{"formula": "ScIn2S4", "sg": "Imma, orthorhombic", "xc": "r²SCAN", "average volume per atom [A^3/atom]": 23.3}
{"formula": "FeNiGe", "sg": "Cmcm", "xc": "r²SCAN", "shear modulus G [GPa]": 48, "Young's modulus (Y) [GPa]": 131}
{"formula": "HgGa2S2", "sg": "P-3m1", "xc": "r²SCAN+rVV10", "heat of formation [eV/atom]": -0.61}
{"formula": "Sr2Mg3O5", "sg": "C2/m, monoclinic", "xc": "r²SCAN", "density [g/cm³]": 4.32, "energy relative to the most stable decomposition products [meV per atom]": 76, "cohesive energy of the solid [eV/atom]": 5.19}
{"formula": "MoFe3Al6Si2", "sg": "P4/nmm, tetragonal", "case": "(111) surface", "xc": "PBEsol", "WF [eV]": 4.58}
{"formula": "Ag2MgHfO4", "sg": "C2/m", "xc": "r²SCAN", "heat of formation [eV/atom]": -2.22}
{"formula": "Fe5CoGe2", "sg": "Pn-3m", "xc": "r²SCAN", "B0 [GPa]": 164}
{"formula": "Ga5Ge2Bi", "sg": "R-3m, rhombohedral", "xc": "r²SCAN", "average volume per atom [A^3/atom]": 25.4}
{"formula": "VCu2Zn", "sg": "P4/mmm, tetragonal", "xc": "r²SCAN", "average volume per atom [A^3/atom]": 12.6}
{"formula": "Sr2Zn2(SO4)3S", "sg": "P-1, triclinic", "case": "treated as non-magnetic", "xc": "r²SCAN", "density [g/cm³]": 3.76, "cohesive energy of the solid [eV/atom]": 4.58}
{"formula": "LuOsPd", "sg": "P63/mmc, hexagonal", "xc": "r²SCAN", "average volume per atom [A^3/atom]": 17.2}
{"formula": "PdGaS3", "sg": "Imm2, orthorhombic", "xc": "r²SCAN+rVV10", "heat of formation [eV/atom]": -0.54}
{"formula": "PdHfO4", "sg": "P21, monoclinic", "xc": "r²SCAN", "heat of formation [eV/atom]": -2.08}
{"formula": "Zr2Fe3Os", "sg": "P63/mmc", "xc": "r²SCAN with spin-orbit coupling in second variation", "μ_orb of the most magnetic atom (r2SCAN) [μB]": 0.049}
{"formula": "In5Si2", "sg": "P4/mmm, tetragonal", "xc": "r²SCAN", "magnetization M [μ_B/atom]": 0.00}
{"formula": "Ag2TaSbO6", "sg": "R-3", "xc": "r²SCAN", "average volume per atom [A^3/atom]": 11.9}
{"formula": "Cu2RuO5", "sg": "C2/c, monoclinic", "xc": "r²SCAN", "average volume per atom [A^3/atom]": 10.3}
{"formula": "α-MnMoO4", "case": "(110) surface", "xc": "r²SCAN", "surface energy per unit area [J/m²]": 0.26}
{"formula": "A15 Nb3Ga", "sg": "Pm-3n, cubic", "case": "(111) surface", "xc": "r²SCAN", "WF [eV]": 3.86}
{"formula": "Sc4MoB4O3", "sg": "P-3m1, trigonal", "xc": "r²SCAN", "average volume per atom [A^3/atom]": 10.1}
{"formula": "CsTiTe2", "sg": "R-3m", "xc": "r²SCAN", "density [g/cm³]": 5.28, "energy relative to the most stable decomposition products [meV per atom]": 105, "cohesive energy of the solid [eV/atom]": 3.49}
{"formula": "NiPd2F6", "sg": "P21, monoclinic", "xc": "r²SCAN+U", "largest atom-resolved magnetic moment [μB]": 1.73, "μ_0M_s [T]": 0.00, "ferromagnetic stabilization energy relative to the lowest competing magnetic order [meV per magnetic atom]": -63}
{"formula": "Ir2O3F", "sg": "P2/m, monoclinic", "xc": "r²SCAN", "density [g/cm³]": 11.13, "energy relative to the most stable decomposition products [meV per atom]": 150, "cohesive energy of the solid [eV/atom]": 4.85, "D(EF) [per eV per atom]": 0.29}
{"formula": "Cu2RhO2F", "sg": "C2/m, monoclinic", "xc": "r²SCAN", "heat of formation [eV/atom]": -0.93}